Computed values

Within r²SCAN, triclinic Na4HfO4 (P-1, No. 2) is found to have a calculated least direct gap of 3.50 eV and a calculated band gap with spin-orbit coupling of 3.45 eV.

CdTl2SnPo4 (I-42m) was studied in HSE06, where its calculated least direct gap equals 0.45 eV, its calculated band gap with spin-orbit coupling equals 0.12 eV and its calculated least direct gap with spin-orbit coupling equals 0.14 eV.

Within HSE06, FeOF (Pmmn) is found to have a calculated least direct gap of 3.51 eV.

Within HSE06, monoclinic Cs4AuIBr2 (P2/m, No. 10) is found to have a calculated least direct gap of 4.01 eV, a calculated band gap with spin-orbit coupling of 3.87 eV and a calculated least direct gap with spin-orbit coupling of 3.95 eV.

orthorhombic vanadium(III) oxybromide (VOBr) (Pmmn, No. 59) was studied in HSE06, where its calculated least direct gap equals 2.94 eV.

Within HSE06, Ba3Sb4O (P21/c) is found to have a calculated least direct gap of 0.82 eV, a calculated band gap with spin-orbit coupling of 0.71 eV and a calculated least direct gap with spin-orbit coupling of 0.78 eV.

Within HSE06, trigonal MnGeTeO6 (P312, No. 149) is found to have a calculated least direct gap of 3.32 eV and a calculated band gap with spin-orbit coupling of 3.22 eV.

NaMnVSe3 (P21/m) was studied in HSE06, where its calculated least direct gap equals 0.36 eV.

NpP2ClO8 (C2/m) was studied in r²SCAN, where its calculated least direct gap equals 0.86 eV and its calculated band gap with spin-orbit coupling equals 0.73 eV.

monoclinic FrAl5S8 (C2/m, No. 12) was studied in HSE06, where its calculated least direct gap equals 3.34 eV, its calculated band gap with spin-orbit coupling equals 2.84 eV and its calculated least direct gap with spin-orbit coupling equals 3.34 eV.

Within HSE06, trigonal CaSi(PO4)2 (P-3, No. 147) is found to have a calculated least direct gap of 8.30 eV and a calculated band gap with spin-orbit coupling of 7.89 eV.

Ca3NbN3 (Cmcm) was studied in HSE06, where its calculated least direct gap equals 1.20 eV and its calculated band gap with spin-orbit coupling equals 1.20 eV.

Within HSE06, tetragonal Zr2FePdBi2 (I-42d, No. 122) is found to have a calculated least direct gap of 1.28 eV, a calculated band gap with spin-orbit coupling of 0.99 eV and a calculated least direct gap with spin-orbit coupling of 1.24 eV.

Within HSE06, orthorhombic indium dibromide (InBr2) (Pnna, No. 52) is found to have a calculated least direct gap of 2.80 eV and a calculated band gap with spin-orbit coupling of 2.80 eV.

Within HSE06, triclinic BaCa2OsO6(O2) (P-1, No. 2) is found to have a calculated least direct gap of 1.01 eV, a calculated band gap with spin-orbit coupling of 0.86 eV and a calculated least direct gap with spin-orbit coupling of 0.93 eV.

Within HSE06, orthorhombic FrNiAlF6 (Imma, No. 74) is found to have a calculated least direct gap of 6.40 eV and a calculated band gap with spin-orbit coupling of 6.33 eV.

Within HSE06, C9H13NO5 (P-1) is found to have a calculated least direct gap of 4.43 eV and a calculated band gap with spin-orbit coupling of 4.40 eV.

Y(IO3)3 (P21/c) was studied in r²SCAN, where its calculated least direct gap equals 4.11 eV and its calculated band gap with spin-orbit coupling equals 3.99 eV.

Within HSE06, Ag3Bi3ZrS8 (R-3m) is found to have a calculated least direct gap of 1.99 eV, a calculated band gap with spin-orbit coupling of 0.89 eV and a calculated least direct gap with spin-orbit coupling of 1.45 eV.

Within HSE06, PtGeF6 (C2/m) is found to have a calculated least direct gap of 3.63 eV, a calculated band gap with spin-orbit coupling of 3.49 eV and a calculated least direct gap with spin-orbit coupling of 3.49 eV.

Within r²SCAN, monoclinic Fr2K4Zn2O5 (C2/m, No. 12) is found to have a calculated least direct gap of 1.98 eV, a calculated band gap with spin-orbit coupling of 1.96 eV and a calculated least direct gap with spin-orbit coupling of 1.98 eV.

double perovskite calcium magnesium tungstate was studied in r²SCAN, where its calculated least direct gap equals 3.92 eV and its calculated band gap with spin-orbit coupling equals 3.75 eV.

orthorhombic nickel manganite (NiMn2O4) (Fdd2, No. 43) was studied in HSE06, where its calculated least direct gap equals 2.95 eV.

orthorhombic C12H8Br2FeN4 (Pnnm, No. 58) was studied in HSE06, where its calculated least direct gap equals 2.58 eV.